With r²SCAN, we obtain for GeMg2P4Pb in I-4 a bulk modulus of 63 GPa.
Calculations on CdPb4Te5 in Immm with AM05 (remark: doubtful: it includes the strain energy of another functional's geometry) yield a formation energy of -0.3 eV per atom.
With r2SCAN+rVV10, we obtain for a Co atom occupying a vanadium lattice site in AlIn2O6V in R3 (on 1 of 4 sublattice sites) a substitution energy of 3.3 eV.
With HSE06, we obtain for Cs substituting for Rb (site 2 of 2) in Rb2PdF2Cl2 in Pmm2 (1 in 8) (remark: doubtful) a calculated widest gap near the Fermi level of 3.538 eV.
With optPBE-vdW, we obtain for a neutral missing Pt atom (site 4 of 5) in GaPt12Y3 in P4/mmm (32-atom simulation cell) a density of states within about 0.4 eV of the Fermi level of 0.603 states/eV per atom.
With r²SCAN, we obtain for NbPbSn2Ti2Zr3 in Amm2 a density of 7.873 g/cm³, a mean distance to the nearest neighbour of 2.846 Å, a lattice constant a of 3.899 Å, a lattice constant b of 12.99 Å, a lattice constant c of 7.555 Å and a mean distance from Ti to its 4 nearest neighbours of 2.771 Å.
With HSE12s, we obtain for a (101)-oriented BIr4Mg2Sc2 surface in I4/mmm (t_film = 18.7 Å) a work function of 4.1 eV.
Calculations on AsSU in P4/nmm with r²SCAN yield a density of states within about 0.4 eV of the Fermi level of 0.768 states/eV per atom, a spin polarisation near the Fermi level of 78.25 % and a largest spin moment on one atom of 2.384 μB. As measured, AsSU (P4/nmm) has an ordered moment of 1.14 μB (for U, neutron diffraction).
With r²SCAN, we obtain for a (100) slab of Hf2MgNi2 (approximately 7 Å thick, indexed in the ordered unit cell, with Ti on the outermost Hf sites) a calculated band gap of 0.0 eV.
Calculations on BiCaFe2O6 in R3 with N12 yield a density of states within about 0.4 eV of the Fermi level of 0.600 states/eV per atom, a spin polarisation near the Fermi level of -54.82 % and a largest spin moment on one atom of 2.621 μB.
With PBEsol, we obtain for a (101)-oriented CoRh surface in P4/mmm (t_film = 10.5 Å) a density of states within about 0.2 eV of the Fermi level of 1.655 states/eV per atom, a spin polarisation near the Fermi level of -8.35 % and a largest spin moment on one atom of 1.796 μB.
With PBEsol, we obtain for a neutral missing Hf atom (site 5 of 5) in Al3Hf12Ti in P4/mmm (32-atom host supercell, chemical potentials taken from the elemental phases) a formation energy of 2.4 eV.